With r2SCAN, we obtain for VMo₂B₂(101) surface (space group P4/mbm, tetragonal) (5.5 Å thin film) a density of states within about 0.2 eV of the Fermi energy of 0.515 states/eV per atom. With LDA, we obtain for Ca₂Pd₃Sb(10-10) surface (space group P6₃/mmc, hexagonal) (9.7 Å thin film) (remark: doubtful) a density of states within about 0.2 eV of the Fermi energy of 0.493 states/eV per atom. Calculations on Mg₂Y₃In(110) surface (space group P4/mmm, tetragonal) (5.3 Å thin film) with HSE06 yield a density of states within about 0.2 eV of the Fermi energy of 1.058 states/eV per atom. With MS-PBEl, we obtain for CuClI(100) surface (space group P-1, triclinic) (16.2 Å thin film) a density of states within about 0.2 eV of the Fermi energy of 0.887 states/eV per atom. Calculations on MgPtGa₃(100) surface (space group I4mm, tetragonal) (3.8 Å thin film) with WC yield a density of states within about 0.2 eV of the Fermi energy of 0.461 states/eV per atom. With PBEsol, we obtain for RuPdP(110) surface (space group F-43m, cubic) (7.8 Å thin film) a density of states within about 0.2 eV of the Fermi energy of 0.575 states/eV per atom. With PBEsol, we obtain for the (100) surface of LaRh2Si2 (space group I4/mmm) (8.2 Å film) a density of states within about 0.2 eV of the Fermi energy of 0.556 states/eV per atom. Calculations on FeCo₂ (space group P-3m1, trigonal) with r2SCAN yield a density of states within about 0.2 eV of the Fermi energy of 0.805 states/eV per atom, a spin polarization around the Fermi energy of -66.18 % and a largest atomic spin magnetic moment of 3.021 Bohr magnetons. Calculations on the (010) surface of CaMg5Pt6 (space group Cmmm) (19.1 Å film) with HSE06 yield a density of states within about 0.2 eV of the Fermi energy of 0.244 states/eV per atom. Calculations on La₅As₄Bi(110) surface (space group I4/mmm, tetragonal) (9.3 Å thin film) with HSE06 yield a density of states within about 0.2 eV of the Fermi energy of 0.032 states/eV per atom. Calculations on the (10-11) surface of V4Cr (space group R-3m) (3.4 Å film) with LDA yield a density of states within about 0.2 eV of the Fermi energy of 1.368 states/eV per atom. Calculations on Pb₂FeBiO₆(010) surface (space group C2/m, monoclinic) (8.5 Å thin film) with PBEsol (remark: not the ground state) yield a density of states within about 0.2 eV of the Fermi energy of 0.100 states/eV per atom, a spin polarization around the Fermi energy of 34.44 % and a largest atomic spin magnetic moment of 3.600 Bohr magnetons. With r2SCAN, we obtain for a (101) slab of Fe₃Pt₂Pd (thickness ≈ 10 Å, indexed as {301} in the underlying tetragonal cell, Mn substituted for the outermost Pt) a density of states within about 0.2 eV of the Fermi energy of 0.647 states/eV per atom, a spin polarization around the Fermi energy of -54.89 % and a largest atomic spin magnetic moment of 4.067 Bohr magnetons. Calculations on wurtzite manganese monotelluride(11-20) surface (6.6 Å thin film) with optB86b-vdW (remark: not the ground state) yield a density of states within about 0.2 eV of the Fermi energy of 0.574 states/eV per atom, a spin polarization around the Fermi energy of -43.02 % and a largest atomic spin magnetic moment of 4.270 Bohr magnetons. With r²SCAN+SOC, we obtain for TiNb₂Ru₃ (space group P4/mmm, tetragonal) a density of states within about 0.2 eV of the Fermi energy of 0.950 states/eV per atom. With PBEsol+SOC, we obtain for half-Heusler GdPdBi a density of states within about 0.2 eV of the Fermi energy of 0.945 states/eV per atom, a largest atomic spin magnetic moment of 6.759 Bohr magnetons and a magnitude of the largest atomic orbital magnetic moment of 0.072 Bohr magnetons. Calculations on Ti₃AlO(110) surface (space group Cmcm, orthorhombic) (11.6 Å thin film) with LDA yield a density of states within about 0.2 eV of the Fermi energy of 0.889 states/eV per atom. Calculations on AgIn₄(001) surface (space group I4/m, tetragonal) (9.8 Å thin film) with r²SCAN+SOC (remark: doubtful: the cells may differ in a second way, such as a distortion that only some of them made, so their differences needn't come from the stated change) yield a density of states within about 0.2 eV of the Fermi energy of 0.366 states/eV per atom. Calculations on Y₃AuZn₂ (space group P-3m1, trigonal) with r2SCAN yield a density of states within about 0.2 eV of the Fermi energy of 0.645 states/eV per atom. Calculations on Mn₂Fe(100) surface (space group C2/m, monoclinic) (13.0 Å thin film) with PBEsol (remark: doubtful) yield a density of states within about 0.2 eV of the Fermi energy of 1.202 states/eV per atom, a spin polarization around the Fermi energy of -1.69 % and a largest atomic spin magnetic moment of 2.409 Bohr magnetons. With HSE06, we obtain for MgAgSn(110) surface (space group I4/mmm, tetragonal) (6.8 Å thin film) a density of states within about 0.2 eV of the Fermi energy of 0.457 states/eV per atom. With PBEsol+SOC, we obtain for FrVTe₂ (space group C2/c, monoclinic) a density of states within about 0.2 eV of the Fermi energy of 0.836 states/eV per atom, a largest atomic spin magnetic moment of 1.982 Bohr magnetons and a magnitude of the largest atomic orbital magnetic moment of 0.009 Bohr magnetons. With r2SCAN, we obtain for Sc₄Co₂Cu(10-11) surface (space group R-3m, rhombohedral) (11.2 Å thin film) a density of states within about 0.2 eV of the Fermi energy of 0.766 states/eV per atom. Calculations on TaCo₃ (space group P6₃/mmc, hexagonal) with SOGGA yield a density of states within about 0.2 eV of the Fermi energy of 0.963 states/eV per atom.